Computed values

* monoclinic HfO<sub>2</sub>, O vacancy defect paired with a Sr-on-Hf substitution, most favourable atomic arrangement for each defect charge: DD-r²SCAN (remark: not checked against measurements) lowest eigenvalue of the elastic dipole tensor in charge state 0 (positive for lattice expansion) 8.2 eV, intermediate eigenvalue of the elastic dipole tensor in charge state 0 (positive for lattice expansion) 10.9 eV, maximum eigenvalue of the elastic dipole tensor P<sub>ij</sub> for q = 0 (positive = expansive) 16.9 eV
* α-Al<sub>2</sub>O<sub>3</sub>, O self-interstitial paired with an Y-on-Al substitution, most favourable atomic arrangement for each defect charge: DD-r²SCAN (remark: not checked against measurements) lowest eigenvalue of the elastic dipole tensor in charge state 0 (positive for lattice expansion) 27.7 eV, intermediate eigenvalue of the elastic dipole tensor in charge state 0 (positive for lattice expansion) 34.0 eV, maximum eigenvalue of the elastic dipole tensor P<sub>ij</sub> for q = 0 (positive = expansive) 56.7 eV
* 4H-SiC, Si on the C site paired with a B-on-C substitution, most favourable atomic arrangement for each defect charge: DD-r²SCAN (remark: not checked against measurements) lowest of the three principal elastic dipole components, charge +1, Fermi level pinned to the VBM (positive = lattice dilation) 3.8 eV, intermediate principal component of the defect elastic dipole in charge state +1, Fermi energy at the valence-band maximum, positive for a defect that expands the host 33.8 eV, largest elastic dipole eigenvalue at charge +1, Fermi energy at the valence-band maximum (positive if the lattice expands) 37.8 eV
* wurtzite GaN [P63mc], Ca on Ga's site next to Si on Ga's site, in its lowest form at each charge: HSEsol (remark: not checked against measurements) lowest eigenvalue of the elastic dipole tensor in charge state 0 (positive for lattice expansion) 3.0 eV, intermediate eigenvalue of the elastic dipole tensor in charge state 0 (positive for lattice expansion) 6.7 eV, maximum eigenvalue of the elastic dipole tensor P<sub>ij</sub> for q = 0 (positive = expansive) 10.8 eV